Computed values

According to rev-vdW-DF2, a single Ti_Ru defect on a site 0.8 Å under the stepped (10$\bar{1}$5) surface of Ru has a height of Ti above the clean surface's top atoms of -0.62 Å, a displacement of Ti from the lattice site of 0.14 Å, a distance from Ti to the nearest Ru of 2.61 Å, a Bader charge of Ti of 1.24 e and a largest displacement of a host atom of 0.04 Å.
At the rev-vdW-DF2 level, Ti in place of one Pd atom in the top plane of the Pd(111) surface shows a height of Ti above the clean surface's top atoms of -0.24 Å, a displacement of Ti from the lattice site of 0.24 Å, a distance from Ti to the nearest Pd of 2.55 Å, a Bader charge of Ti of 1.43 e and a largest displacement of a host atom of 0.06 Å.
According to rev-vdW-DF2, one Ti atom filling a monovacancy 1.2 Å beneath the Cu(110) surface has a height of Ti above the clean surface's top atoms of -1.06 Å, a displacement of Ti from the lattice site of 0.10 Å, a distance from Ti to the nearest Cu of 2.55 Å, a Bader charge of Ti of 1.21 e and a largest displacement of a host atom of 0.12 Å.
At the rev-vdW-DF2 level, Ti in place of one Mo atom 2.1 Å below the Mo(110) surface shows a height of Ti above the clean surface's top atoms of -2.15 Å, a displacement of Ti from the lattice site of 0.02 Å, a distance from Ti to the nearest Mo of 2.67 Å, a Bader charge of Ti of 1.04 e and a largest displacement of a host atom of 0.04 Å.
According to rev-vdW-DF2, a single Ti-for-Al substitution 4.1 Å under the mixed Al–Co termination of CoAl(110) has a height of Ti above the clean surface's top atoms of -4.09 Å, a displacement of Ti from the lattice site of 0.03 Å, a distance from Ti to the nearest Co of 2.43 Å, a distance from Ti to the nearest Al of 2.84 Å, a Bader charge of Ti of 1.20 e and a largest displacement of a host atom of 0.05 Å.
According to rev-vdW-DF2, Ti-doped Rh(111) (one substitutional Ti in the topmost layer) has a height of Ti above the clean surface's top atoms of 0.00 Å, a displacement of Ti from the lattice site of 0.00 Å, a distance from Ti to the nearest Rh of 2.63 Å, a Bader charge of Ti of 1.34 e and a largest displacement of a host atom of 0.03 Å.
At the rev-vdW-DF2 level, a single Ti-for-Al substitution 2.1 Å under the mixed Al–Ni termination of NiAl(110) shows a height of Ti above the clean surface's top atoms of -2.05 Å, a displacement of Ti from the lattice site of 0.08 Å, a distance from Ti to the nearest Ni of 2.39 Å, a distance from Ti to the nearest Al of 2.89 Å, a Bader charge of Ti of 1.23 e and a largest displacement of a host atom of 0.06 Å.
According to rev-vdW-DF2, the Si-terminated CoSi$_{2}$(111) surface with one Si atom at 6.1 Å depth replaced by Ti has a height of Ti above the clean surface's top atoms of -6.08 Å, a displacement of Ti from the lattice site of 0.01 Å, a distance from Ti to the nearest Co of 2.35 Å, a distance from Ti to the nearest Si of 2.70 Å, a Bader charge of Ti of 1.24 e and a largest displacement of a host atom of 0.13 Å.